crystal; symmetry; case; functional; remark; formation energy [eV]
SnZrS3Se; C2/m, No. 12; neutral S antisite on the Sn site (next to 6 S), pure-element reservoirs, 24-atom supercell; LDA; doubtful: it includes the strain energy of another functional's geometry; 2.04
AuPt3Ca2Ge4; P-4m2, No. 115; neutral B interstitial defect, pure-element reservoirs, 30-atom supercell; OFR2; doubtful: it includes the strain energy of another functional's geometry; 1.99
Rb2Te5; C2/m, No. 12; neutral Te vacancy defect (3-fold site), Rb-rich limit, 28-atom supercell; HSE; doubtful: it includes the strain energy of another functional's geometry; -0.24
Ga7InAs2Sb6; P1, No. 1; neutral Sb vacancy defect (site 2 of 6), pure-element reservoirs, 32-atom supercell; SG4; doubtful: it includes the strain energy of another functional's geometry; 2.58
HfPbTl2Se4; C2/c, No. 15; neutral Pb antisite on the Tl site, pure-element reservoirs, 32-atom supercell; optB88-vdW; doubtful: it includes the strain energy of another functional's geometry; 1.15
Hf3S3Se2Te; P3m1, No. 156; neutral S antisite on the Te site, pure-element reservoirs, 36-atom supercell; mBEEF; doubtful: it includes the strain energy of another functional's geometry; -1.37
SnCd2S2Se; P3m1, No. 156; neutral Sn vacancy defect, pure-element reservoirs, 24-atom supercell; r2SCAN+rVV10; doubtful; 0.83
Cu6CaSb4; P3, No. 143; neutral Ca antisite on the Sb site (9-fold site), pure-element reservoirs, 33-atom supercell; GGA-PBEsol; -; -1.23
ordered ZnSe0.6Te0.4; R3m, No. 160; neutral Zn vacancy defect (site 5 of 5), pure-element reservoirs, 40-atom supercell; r2SCAN+SOC; doubtful: it includes the strain energy of another functional's geometry; 2.73
Fe2Sr2LiN3; C2/c, No. 15; neutral Fe antisite on the Sr site, pure-element reservoirs, 32-atom supercell; SOGGA; doubtful: it includes the strain energy of another functional's geometry; 3.75
Cu4CsSe3; P4/mmm, No. 123; neutral Se vacancy defect (4-fold site), pure-element reservoirs, 32-atom supercell; GGA-PBEsol; -; 2.47
SnGeSi2Se8; C2, No. 5; neutral Sn vacancy defect, pure-element reservoirs, 48-atom supercell; r2SCAN+D3(BJ)-ATM; -; 3.98
AlYO2S; P4mm, No. 99; neutral S vacancy defect, pure-element reservoirs, 40-atom supercell; GGA-PBEsol; -; 4.55
Rh3Mg2Si; Cmmm, No. 65; neutral Mg vacancy defect (next to 4 Mg, 8 Rh and 2 Si), pure-element reservoirs, 36-atom supercell; PET-OMAD-S (machine-learned potential); -; 2.63
BiK3O4; P-1, No. 2; neutral O self-interstitial, pure-element reservoirs, 32-atom supercell; GGA-PBEsol; -; 0.47
Y2PdGa7; P4mm; neutral Ga vacancy (site 1 of 5), 30-atom cell, from the pure elements; GGA-PBEsol; -; 0.92
CuSbSe; Pnma, No. 62; neutral Cu vacancy defect, pure-element reservoirs, 24-atom supercell; r²SCAN; doubtful; 0.14
Al2In4PAs5; P3m1, No. 156; neutral Al antisite on the As site (site 5 of 5), pure-element reservoirs, 36-atom supercell; r²SCAN; -; 2.93
BaSbGaS4; P2_1/m, No. 11; neutral S vacancy defect (site 2 of 3), pure-element reservoirs, 28-atom supercell; HSE; doubtful: it includes the strain energy of another functional's geometry; 1.82
Sr2Zn4GeSi3; P-4m2; neutral Si-on-Zn antisite (site 3 of 3), 30-atom cell, from the pure elements; BEEF-vdW; doubtful: it includes the strain energy of another functional's geometry; 0.64
Ga3InN2As2; P3m1, No. 156; neutral In vacancy defect, pure-element reservoirs, 32-atom supercell; PBEsol+D3; doubtful: it includes the strain energy of another functional's geometry; -1.19
Pt3HfY2Si4; P-4m2, No. 115; neutral Hf self-interstitial, pure-element reservoirs, 30-atom supercell; r²SCAN; -; 3.26
VNi2Al3; P4/mmm; neutral Al vacancy (13-fold site), 24-atom cell, from the pure elements; GGA-PBEsol; -; 3.02
Ga3P2As; Pmn2_1, No. 31; neutral Ga vacancy defect (next to 3 As and 1 P), pure-element reservoirs, 24-atom supercell; GGA-PBEsol; -; 3.41
Ta2Nb2MoP5; P-6m2; neutral Mo interstitial, 30-atom cell, from the pure elements; HSE; doubtful: it includes the strain energy of another functional's geometry; 6.24
NbCl2I2; Immm; neutral I vacancy (site 2 of 2), 40-atom cell, from the pure elements; LDA; doubtful: it includes the strain energy of another functional's geometry; 2.29
AlAu2Mn; P4/mmm, No. 123; neutral Mn antisite on the Al site, pure-element reservoirs, 32-atom supercell; HSE; "not the ground state; doubtful: it includes the strain energy of another functional's geometry"; -0.05
Cr2MnGeSe6; R3, No. 146; neutral Cr vacancy defect (site 2 of 2), pure-element reservoirs, 30-atom supercell; LDA; doubtful: it includes the strain energy of another functional's geometry; 1.73
ScSrPO; Pmc2_1, No. 26; neutral Sr vacancy defect, pure-element reservoirs, 32-atom supercell; GGA-PBEsol; -; 5.70
Hf2TaS2Se4; P3m1; neutral Ta vacancy, 36-atom cell, from the pure elements; r2SCAN+D3(BJ); -; 3.21
Cr3As; Pm-3n, No. 223; neutral C interstitial defect, pure-element reservoirs, 32-atom supercell; OFR2; doubtful: it includes the strain energy of another functional's geometry; 3.86
PtSnTiS6; Cm, No. 8; neutral Pt self-interstitial, pure-element reservoirs, 27-atom supercell; r2SCAN+rVV10; -; 1.06